First-principles data

compound  system  method  remark  0 K thermochemical threshold energy [eV]
the gas-phase dissociative electron attachment e⁻ + CoCl2(thf) → CoCl(thf)⁻ (as loosely held pieces) + Cl  thf: tetrahydrofuran  B2GP-PLYP-D3(BJ)//ωB97X-D3(BJ)  not checked against measurements  3.66